Simulation summary

* amorphous SiO2 surface carrying 4.1 × 10¹⁴ OH/cm², loss peak (mostly the O-H stretch of hydrogen-bonded OH bonded to Hf and Si) in the infrared difference spectrum (after less before, reacting groups only, field normal to the surface, 20 cm-1 line width) of the step O-H* + O-Hf(OH)3* → (O)2Hf(OH)2* + H2O (earlier: HfCl4 binds at O-H and loses Cl as HCl, then H2O replaces the grafted group's Cl with OH, releasing HCl (three times)), cell covering 1.5 square nanometres: r2SCAN+rVV10 (remark: such values missed their lab check in r2SCAN+rVV10; one small patch, and a learned potential made the glass; the product may have lower forms) harmonic wavenumber 3493 cm-1